Simulation summary

When FeMnO₆Y₂ (space group P2₁/c, No. 14) (transition: Néel) is calculated with r2SCAN+U fit to orders, Monte Carlo, the antiferromagnetic ordering temperature T_N by total-energy mapping is 159 K.

We ran r²SCAN on AuHf (space group P4/nmm, No. 129) and found that its crystallographic density Dx is 16.17 g/cc, its atomisation energy per atom is 5.48 eV per atom and its electronic DOS g(EF) is 0.47 per eV per atom.

When Br₅Fe₃O₂ (space group Pmn2₁, No. 31) is calculated with r2SCAN+U+rVV10, the enthalpy of formation is -0.87 eV per atom.

When LiPd2Si (space group Fm-3m) (compare: mixture) is calculated with DFT-LDA, the V0 (LDA) is 12.32 Å³ per atom and the LDA formation energy is -0.769 eV per atom.

When AlB₆CuTi₂ (space group Pmmm, No. 47) (spin-restricted) is calculated with r²SCAN, the bulk modulus is 220 GPa.

We ran GW (G0W0 from r2SCAN) on AsRb (space group P2₁2₁2₁, No. 19) (start: r²SCAN) and found that its theoretical band-gap energy is 1.67 eV.

We ran r²SCAN on Cu₇O₈ (space group Cmmm, No. 65) and found that its magnetic moment is 0.00 μB/atom.

We ran GGA-PBE on NaPZn (space group P6₃/mmc, No. 194) and found that its magnetic moment is 0.00 μB/atom.